{"compound": "Ge3Si2C", "space_group": "Imm2", "system": "at 15 GPa", "method": "DFT-PBE", "DOS near E_F (about ±0.2 eV) [states/eV per atom]": 0.110}
{"compound": "Al4PAs3", "space_group": "R3m", "system": "in the Ga4PAs3 lattice", "method": "optB88-vdW", "m_e* [m₀]": 0.32}
{"compound": "Cu2InAlO4", "space_group": "P2/m", "method": "SevenNet-0 (machine-learned potential)", "average volume per atom [Å³ per atom]": 12.2}
{"compound": "rock-salt HfC", "method": "DFT-PBE", "lattice constant a [Å]": 4.647, "density [g/cm^3]": 12.61, "avg. NN distance r_NN [Å]": 2.323, "expt.": "a = 4.64 Å, density = 12.7 g/cm³ (face-centred cubic, theoretical density)"}
{"compound": "ZrO2", "space_group": "I4_1/amd", "system": "in the TiO2 lattice", "method": "DFT-PBEsol", "remark": "doubtful", "directionally averaged hole effective mass (harmonic mean) [m₀]": 0.926}
{"compound": "SiGe5N8", "space_group": "Pm", "system": "+3% biaxial strain in the (001) plane, other dimensions held", "method": "DFT-PBE", "⟨σ_∥⟩ (tension positive) [GPa]": 11.81}
{"compound": "TiSeTe", "system": "sheet", "method": "DFT-PBE", "remark": "doubtful", "ionization potential [eV]": 5.33}
{"compound": "MgSnSe2", "space_group": "P4/mmm", "method": "revPBE", "DOS near E_F (about ±0.2 eV) [states/eV per atom]": 0.071}
{"compound": "Ga5AlSb6", "space_group": "C222", "system": "(001) biaxial strain, ε = -3%", "method": "DFT-PBE", "remark": "doubtful: the gap is so narrow that the bands may be crossed or inverted", "theoretical electronic band gap [eV]": 0.05}
{"compound": "Cd2ZnS2Se", "space_group": "Imm2", "system": "ε = -3.6% along [010], all other strain components zero", "method": "Stillinger-Weber (force field)", "E_strained − E_unstrained [meV per atom]": 11.32, "uniaxial stress (+ tensile, − compressive) [GPa]": -4.224}
{"compound": "Pb4SSeTe2", "space_group": "Pm", "method": "rVV10", "lowest optical-branch frequency at the BZ center (negative for an imaginary mode) [cm^-1]": 20.14}
{"compound": "WTaS4", "space_group": "P21/m", "system": "at 6 GPa", "method": "PBE+D3(BJ)", "lattice constant a [Å]": 5.619, "b lattice parameter [Å]": 3.204, "c [Å]": 11.36, "density [g/cm^3]": 8.102, "avg. NN distance r_NN [Å]": 2.416, "⟨d_NN⟩ (Ta site, 8-fold coordination) [Å]": 2.630}